DFT results

[DFT (r2SCAN)] gold (Au) (Fm-3m), Fe substituting for Au at the unstable stacking fault for 1/6[11-2] slip on (111): Bader charge of Fe (on the site nearest the fault plane) = 0.88 e, distance from Fe to its nearest atom (on the site nearest the fault plane) = 2.792 Å, Bader charge of Fe (far from the fault) = 0.88 e, distance from Fe to its nearest atom (far from the fault) = 2.851 Å, relaxation volume (far from the fault) = -3.5 Å³